At the r2SCAN+rVV10 level, lanthanum bismuth tin sulfide (LaBiSnS5) (P2/m) shows a mass density of 5.70 g/cc, an energy relative to competing phases of 32 meV/atom and a cohesion energy of 4.32 eV per atom.